We ran r2SCAN meta-GGA on monoclinic Hf$_3$Ta$_3$C$_5$ (Cm) and found that its magnetization M is 0.00 Bohr magnetons per atom.

We ran r2SCAN+rVV10 on orthorhombic Na$_2$ThIn$_2$Pb$_3$ (Imm2) and found that its magnetization M is 0.00 Bohr magnetons per atom.

When Cu4GeO6 (C2) is calculated with r2SCAN+U+rVV10, the magnetization M is 0.00 Bohr magnetons per atom.

When Ba2Zr6N9 (P-31m) is calculated with r2SCAN meta-GGA, the magnetization M is 0.00 Bohr magnetons per atom.

When CdZnZr2N4 (P3m1) is calculated with HSE06 hybrid DFT, the magnetization M is 0.00 Bohr magnetons per atom.

When monoclinic Cu$_{16}$Zn$_7$GeSi$_8$Te$_{16}$S$_{16}$ (P2) is calculated with r2SCANh, the magnetization M is 0.00 Bohr magnetons per atom.

When trigonal PbCu$_2$GeS$_4$ (P3$_1$21) is calculated with HSE06 hybrid DFT, the magnetization M is 0.00 Bohr magnetons per atom.

When monoclinic Cd$_3$(SH)S$_2$Cl (P2$_1$/m) is calculated with r2SCAN+rVV10, the magnetization M is 0.00 Bohr magnetons per atom.

When Ni5Ga4As2 (Immm) is calculated with r2SCAN meta-GGA, the magnetization M is 0.00 Bohr magnetons per atom.

We ran r2SCAN meta-GGA on hexagonal RbZr$_4$O$_2$N$_3$ (P6$_3$/mmc) and found that its magnetization M is 0.00 Bohr magnetons per atom.

When trigonal LiZn$_8$Zr$_9$N$_{18}$ (P3m1) is calculated with r2SCAN meta-GGA, the magnetization M is 0.00 Bohr magnetons per atom.

We ran r2SCAN+rVV10 on hexagonal CsTaW$_3$Se$_2$S$_6$ (P6$_3$/mmc) and found that its magnetization M is 0.00 Bohr magnetons per atom.